B3LYP-D4/C-PCM with 12 explicit outer waters gives [Ce(CHO$_2$)(H$_2$O)$_7$]²⁺ in aqueous solution (dodecahedral, doublet, ligand bound by 1 carboxyl O; ligand, in any protonation state: formate) a mean bond length from Ce to the ligand's carboxyl O of 2.512 Å, a mean bond length from Ce to water of 2.587 Å, a number of hydrogen bonds donated to the outer waters of 13 and a number of hydrogen bonds accepted from the outer waters of 4.